Simulation summary

## zincite (ZnO), palladium incorporated on the zinc sublattice, charge +1, spin 3/2, about C3v symmetry, nucleus: Pd with 4 O at 2.03 to 2.06 Å, part of the defect and with the most spin
DD-PBE0 on HSE06 geometries results
remark: transition-metal guests' couplings missed their lab check; the orbital term is left out, and may be large
axial ¹⁰⁵Pd hyperfine coupling b (A∥ = a + 2b): 1.88 MHz

## C (space group Fd-3m), substitutional palladium dopant, charge 0, spin 1, about C3v symmetry, nucleus: Pd with 7 C at 1.85 to 2.50 Å, part of the defect and with the most spin
PBEsol on HSE06 geometries results
remark: transition-metal guests' couplings missed their lab check; the orbital term is left out, and may be large
axial ¹⁰⁵Pd hyperfine coupling b (A∥ = a + 2b): 26.7 MHz